Calculations on a C atom (bonded to 2 F, and to O and Ti of the surface) of intact adsorbed CF2 on (111)-oriented TiN with O on every N site of the next growth layer and H attached to one of every three such O atoms (1.08 nm⁻² coverage) with RPBE ΔSCF on r2SCAN+rVV10 geometries (remark: not checked against measurements; an idealized termination; at best metastable, as a reacted form is lower) yield a work-function-corrected C 1s binding energy shift vs. C with 2 bonded F neighbours in CF2 vapour (Φ of the adsorbate-free surface added) of -5.90 eV.
Calculations on a near-interface hydrogen interstitial in Al2O3/4H-SiC(0001) (5.1 Å into 4H-SiC from interface 2, C face (000-1) of 4H-SiC against Al2O3, bonded to 1 C + 1 Si at charge +1 and to 3 Si at charge -1) with HISS (remark: one site in one model; the same calculation in HSE06 missed its lab check) yield an effective correlation energy U_eff at charge state 0 of -1.02 eV.
With RPBE ΔSCF on r2SCAN+rVV10 geometries, we obtain for a C atom (bonded to N and 3 C; one of 2 alike) of intact adsorbed Mo(NtBu)2(NMe2)2 on bare Cu(111) (coverage 0.67 per nm²) (remark: not checked against measurements) a core-level C 1s binding-energy shift (relative to C bonded to N and 3 C in gaseous Mo(NtBu)2(NMe2)2, after adding the adsorbate-free surface's work function) of -0.07 eV.
Calculations on a Ge atom (in Cl3Ge; bonded to 3 Cl, and to O of the surface) of reacted GeCl4 (split into Cl3Ge (on O and Zr) and Cl (on Zr)) on bare monoclinic ZrO2(-111) (coverage 0.75 per nm²) with HSE06 ΔSCF on r2SCAN+rVV10 geometries (remark: its lab check passed, but had no case like this; a 3p hole stands in for the 3d one; other products may be lower) yield an E_B(Ge 3d5/2) (adsorbate-free surface E_vac = 0, calibrated to one experimental line) of 38.24 eV.
Calculations on interstitial Pt in ZrB2 (P6/mmm) with optB86b-vdW on r2SCAN geometries (remark: not checked against measurements; may not be converged with the cell's size; it pushes an atom of B off its site) yield a dissolution energy of Pt, referenced to bulk Pt of 7.23 eV.
Calculations on the etch step (*O)2SiF2 + HF(g) → (*O)SiF3 + *OH (HF breaking the Si-O back bond, with a neighbouring group of the surface as the proton's relay; once the site has reacted with 1 HF) on SiO2 (amorphous, free surface OH: 1.4 nm⁻²) (cleavage of the 1.60 Å bond of the Si initially coordinated by F at 1.58 and 1.58 Å and O at 1.59 and 1.60 Å, cell area 1.45 nm²) with RPBE//r2SCAN+rVV10 (remark: r2SCAN+rVV10 missed its lab check on barriers; in some methods the barrier is that of a needless saddle; one patch of a glass that a learned potential made; one site of one small amorphous model; other bonds change too; the surface is metastable, as it has a lower form) yield a reaction barrier measured from the adsorbed initial state of 1.30 eV and an effective activation energy E_a,eff (greatest rise from any state to any later state) of 1.31 eV.
Calculations on the reaction Ni(CH2CHCH2)(Cp)* → Ni(Cp)* + CH2CHCH2* on Ni/Si-terminated NiSi(111) precovered with 1.7 CH2CHCH2 per nm² (1.16 nm² cell) with r2SCAN+rVV10//rev-vdW-DF2 (remark: the same calculation in rev-vdW-DF2 missed its lab check on clean surfaces' barriers; only an estimate, as no saddle converged) yield an E_a from the adsorbed reactant of 0.46 eV and a transition-state energy referenced to the vapor-phase reactant of -1.57 eV.
Calculations on substitutional Nb on the Si site in CN4Si2 (Aea2, No. 41) with DD-RSH-CAM yield a nearest-neighbour Nb–N distance, charge state -2 of 1.89 angstrom, an off-centre displacement of the Nb atom at charge -2 of 0.77 angstrom, a nearest-neighbour Nb–N distance, charge state -3 of 2.03 angstrom and an off-centre displacement of the Nb atom at charge -3 of 0.33 angstrom.
With HSE06 (relaxed in HSE06), we obtain for chlorine substituting for oxygen in amorphous indium gallium zinc oxide (In:Ga:Zn = 4:1:1) (first shell of the O site before the defect is introduced: Zn at 2.02 Å, In at 2.16, 2.16 and 2.39 Å) (remark: a learned potential made the glass; not checked against measurements; one site in one model) a Fermi level, counted upwards from the conduction band minimum, at which the ion takes two electrons and parts into a neutral O vacancy and a distant ion (charge +1) of 0.66 eV.
With PBEsol on HSE06 geometries, we obtain for the S–O complex (S_C–O_i) in 4H-CSi (P63mc, No. 186) (4H polytype, charge +1, spin 1/2, on the quasi-cubic site of C, about C1 symmetry, nucleus: O with 3 Si at 1.67 to 1.78 Å, part of the defect, 2.1 Å from the atom with the most spin) (remark: this charge is never the stable one) an isotropic part of the ¹⁷O hyperfine tensor of -73.5 MHz, an electron–nuclear dipolar coupling constant T for ¹⁷O (A∥ = A_iso + 2T) of -19.6 MHz, a nuclear quadrupole coupling constant of ¹⁷O of 4.41 MHz and an atomic spin population (Voronoi partitioning) of 0.118 electrons.
With spin-polarized r2SCAN+rVV10 on geometries relaxed without spin, we obtain for a zero-bias junction of FE ZrO2(001) (Pca2_1) with Ti-terminated TiN(111) on both sides (8 cation planes thick, rock-salt TiN strained to fit the film, abrupt single-domain model, polarization counted from cubic fluorite, with 1/2 H added for each outermost cation at its top interface, at the top electrode) (remark: the same calculation in r2SCAN+rVV10 missed its lab check; a band edge is near the Fermi level in r2SCAN+rVV10, so carriers may spill into the film; electrons in the film probably pin an interface's barrier; includes any change in the interface's bonding) a ferroelectric modulation of the electron barrier height (polarisation away from minus towards the electrode) of 0.05 eV.
With DLPNO-CCSD(T)/CBS//B3LYP-D4 plus ωB97M-V/SMD solvation, we obtain for the breaking of the Si-O bond of Si(OH)3-OH with H3PO4 as the aqueous etchant (etchant at 1 mol/L, no additional explicit waters, associative path other than the lowest found) (remark: this method missed its lab check) a Gibbs free energy barrier at 25 °C (largest rise from the reactants or any preceding minimum) of 65.4 kJ/mol.
Calculations on an O atom (bonded to 4 In; 2.49 Å from the defect) at an O vacancy (charge +2; the missing O was bonded to 3 In; nearest metals In at 2.2 Å, In at 2.4 Å, In at 2.6 Å, In at 3.0 Å and In at 3.4 Å) in a-In2O3 with LAK on r2SCAN geometries (remark: such values missed their lab check; a learned potential made the glass) yield a C_Q (e²qQ/h) of ¹⁷O of 2.11 MHz.
With LAK on r2SCAN geometries, we obtain for an O atom (bonded to 1 In, 1 Ga and 1 Zn; 3.92 Å from the defect) at an O vacancy holding two H (charge 0; as two H on metals; the missing O was bonded to 1 In, 1 Ga and 2 Zn; nearest metals Ga at 1.6 Å, Zn at 1.9 Å, In at 2.5 Å, Zn at 2.7 Å and Zn at 3.4 Å) in In-Ga-Zn oxide (amorphous, 4:2:3 metal atomic ratio) (remark: such values missed their lab check; a learned potential made the glass) a C_Q (e²qQ/h) of ¹⁷O of -4.26 MHz.
Calculations on an In atom (neighbours O at 2.03, 2.10, 2.10, 2.29 and 2.36 Å; nearest metal Zn at 3.08 Å; 2.25 Å from the defect) at an O vacancy (charge +2; the missing O was bonded to 1 In and 1 Ga; nearest metals In at 2.3 Å, Zn at 2.9 Å, Ga at 3.1 Å, In at 3.2 Å and In at 3.3 Å) in InGaZnO4 (amorphous, quench rate = 3 K/ps) with HSE06 on r2SCAN geometries (remark: such values missed their lab check, which had only other elements; a learned potential made the glass; includes a lasting rearrangement of the glass) yield a ¹¹⁵In quadrupolar coupling constant C_Q of -371 MHz and a η_Q of 0.54.
Calculations on the breaking of the Si-O bond in a cluster model of SiO2, Si(OH)F2-OSiH3, on reaction with OH⁻ in the aqueous phase (6 added explicit waters, c(etchant) = 1 mol/L, along the associative path) with ωB97M-V/SMD//B3LYP-D4 (remark: this method missed its lab check) yield a reactant-complex free energy at 25 °C, referenced to the free reactants of -38.5 kJ/mol, a free energy of the Si–O bond-forming transition state TS1 relative to the isolated reactants at 25 °C of -3.3 kJ/mol, a ΔG(INT1, adduct) at 25 °C relative to separated reactants of -5.5 kJ/mol, a Gibbs free energy of TS2 (3 H transfers) relative to the separated reactants at 25 °C of 6.6 kJ/mol, a ΔG(separated reactants → adduct Int2) at 25 °C of -61.0 kJ/mol and a G_rel of the 3rd TS (Si-O bond-breaking step, T = 25 °C, zero at isolated reactants) of 4.3 kJ/mol.
With DD-r2SCAN + one-dimensional multiphonon theory with HSE06 coupling, we obtain for an As antisite on the Ga site in CuAu-I ordered In0.5Ga0.5As (P-4m2, No. 115) (overall spin moment 0 μB when the defect charge is +2, 1 μB when it is +1) (remark: such values missed their lab check badly, and real capture can be far faster) an electron capture cross-section σ_n at 300 K via direct multiphonon emission, defect charge q = +2 before capture of 1.6e-14 cm².
With LAK on r2SCAN geometries, we obtain for a Ga atom (neighbours O at 1.90, 1.93, 2.00 and 2.08 Å; H at 1.63 Å; nearest metal Ga at 2.85 Å; 1.63 Å from the defect) at interstitial H (charge -1; as H on metal; nearest metals Ga at 1.6 Å, Ga at 1.6 Å, Ga at 2.9 Å, Ga at 3.0 Å and Ga at 3.3 Å) in amorphous GaZnO_x (Ga/Zn = 5/1) (remark: such values missed their lab check; a learned potential made the glass; usually not the lowest form at this charge) a ⁷¹Ga quadrupolar coupling constant C_Q of -22.0 MHz and a η_Q of 0.64.
Calculations on a Zn atom (bonded to 3 O at 1.84 to 1.99 Å; 4.0 Å from the defect's centre; 0.4 Å into the amorphous InGaZnO4 from the interface) at N on O's site with added H (charge +5; spin moment 1 μB; 3.7 Å into the amorphous InGaZnO4 from the interface) in a stack of all-amorphous Al2O3-on-InGaZnO4 stack with PBEsol ΔSCF on HSE06 geometries (remark: atoms' shifts narrowly missed their lab check; one small model of the interface; the mean of any spin-split line; includes a wider rearrangement of the stack; an unsure alignment; atoms move off their sites) yield a Zn 2p core-electron binding energy shift (ΔCEBE), zeroed at the interior average of the amorphous InGaZnO4 film without the defect of 1.55 eV.
With rev-vdW-DF2, we obtain for H2O adsorbed on the Ir(211) surface precovered with 9.1 × 10^14 O atoms/cm² (supercell area of 1.09 nm²) (remark: this method missed its lab check on clean surfaces; the layer has a lower arrangement that the search missed; the search may have missed a lower arrangement of the layer) an adsorption energy E_ads (negative = bound) of -1.00 eV and an adsorption energy relative to that on the clean surface (positive = destabilized) of -0.27 eV.
Calculations on a single Cr adatom at a B step (with a triangular microfacet) of Pt(111) with transition-state theory on RPBE with PBEsol's prefactor (remark: the same calculation in r2SCAN+rVV10 missed its lab check on barriers; only a scale, as the barrier is under 3 kT) yield a terrace hopping rate per path at 400 °C of 1.9e+11 s⁻¹.
With RPBE on r2SCAN geometries, we obtain for substitutional Ir on the N site in NTa (P-62m, No. 189) (remark: not checked against measurements; may not be converged with the cell's size) a dissolution energy of Ir with bulk Ir and N2 as reference states of 7.12 eV.
Calculations on the Sn–W complex (Sn_Hf–W_Hf) in monoclinic HfO2 (P21/c, No. 14) (lowest-energy configuration for each charge state) with hybrid DFT (HSE06) (remark: the supercell may bias an open shell's anisotropy; not checked against measurements) yield a dE_f/dε_∥ ((001) biaxial strain, tension positive, charge state +1, E_F = E_VBM) of 170 meV/% and a strain derivative of the defect formation energy under uniaxial tension along [100], charge state +1, Fermi level at the VBM of 58 meV/%.
Calculations on the gas-phase protolysis Ti(N(CH3)2)4 + H2O2 → Ti(N(CH3)2)3(OOH) + HN(CH3)2 with PBE0-D3(BJ)//ωB97X-D3(BJ) (remark: the same calculation in ωB97M-V missed its lab check on activation energies; part of the path wasn't followed, so the barrier may be higher) yield a ΔH‡(298 K) relative to separated reactants on the singlet surface of -25.5 kJ/mol.
Calculations on substitutional Sr on the Y site in YAG (Al5O12Y3) with r2SCAN with HSE06 band edges (remark: a further charge may be stable; this method missed its lab check) yield a most positive thermodynamically stable charge state of 0.00 e and a minimum stable charge q_min of -1 e.
Calculations on initially bare tetragonal SrTiO3(001), SrO-ended, after replacing 9.9 O per nm² by S (1.21 nm² supercell) with HSE06//r2SCAN+rVV10 (remark: the slab may be too thin; this coverage is unstable against its neighbours, or a lower structure was missed) yield a VBM of the upper half of the slab vs. vacuum of -6.51 eV and a LUMO level of the upper half of the slab relative to vacuum of -4.07 eV.
With harmonic transition-state theory on r2SCAN+rVV10//rev-vdW-DF2, we obtain for SiH3N(CH3)2* → SiH2N(CH3)2* + H* on Mo-precovered, Si-terminated Mo3Si(110) (17.7 Mo/nm²) (supercell area of 1.35 nm²) (remark: the same calculation in rev-vdW-DF2 missed its lab check on clean surfaces' barriers; the saddle is mainly another motion than the bond's breaking; may be too fast, as any rise to the separated fragments isn't counted) a log₁₀ of the surface reaction probability per collision from the gas phase at 300 °C of 0.0.
Calculations on a C atom (in C5H5; bonded to H and 2 C, and to Ti of the surface; one of 5 alike) of reacted HfCp(NMe2)3 (split into C6H18HfN3 (on Si and Ti) and C5H5 (on Ti)) on pristine (001) facet of C54-type TiSi2 (0.64 nm⁻² coverage) with r2SCAN on r2SCAN+rVV10 geometries (remark: the thin slab distorts; the surface is metastable, as it has a lower form; other products may be lower) yield a Bader charge on C in the ground state of -0.18 e, a Bader atomic charge q(C) in the core-hole final state, hole charge counted of -1.31 e, a ΔN_Bader of the adsorbate (core-hole state minus ground state, overestimates charge transfer) of 0.74 and a difference between the highest and lowest initial-state C 1s shifts of like atoms of 0.17 eV.
Calculations on an O atom (bonded to 2 In and 1 Ga; 2.69 Å from the defect) at interstitial H (charge -1; as a hydroxyl; nearest metals Ga at 2.4 Å, Ga at 2.5 Å, In at 2.6 Å, Ga at 2.7 Å and In at 2.9 Å) in amorphous In-Ga-Zn oxide (In:Ga:Zn = 2:3:1) with HSE06 on r2SCAN geometries (remark: such values missed their lab check; a learned potential made the glass; it may ionize in a larger cell; metals trap two of the electrons, and in HSE06 such forms are almost never as stable as charge +1) yield a C_Q (e²qQ/h) of ¹⁷O of 5.56 MHz.
Calculations on substitutional Y on the In site in ordered In0.25Al0.75As (P-43m, No. 215) (ordered alloy, under the most favorable growth conditions for the defect, Δμ_Y = -2.86 eV and Δμ_In = 0 eV relative to the elemental phases) with r2SCAN with HSE06 band edges (remark: not checked against measurements) yield an E_f(q = 0, E_F = E_VBM) of 2.03 eV and a ΔH_f (E_F = E_VBM + E_g/2) of 2.03 eV.
With harmonic transition-state theory on optB88-vdW//rev-vdW-DF2, we obtain for CH3CH2I* → C2H5* + I* on Rh(111) precovered with 5.0 I/nm² (supercell area of 1.01 nm²) (remark: the same calculation in rev-vdW-DF2 missed its lab check on clean surfaces' barriers; any barrier to entering the layer is left out) a log10 of the probability of reaction per impinging gas molecule at 300 °C, provided the layer does not block it of -4.0.
With HSE06 on r2SCAN+rVV10 geometries, we obtain for polar orthorhombic (Pca21) HfO2 with Y on 6.25% of the cation sites and compensating vacancies on 1.56% of the O sites ((111) film at +3% biaxial strain, one quasi-random Hf30Y2O63 cell, lowest unconstrained path found for polarization reversal in 32 formula units) a calculated VBM–CBM gap (at the transition state) of 5.27 eV.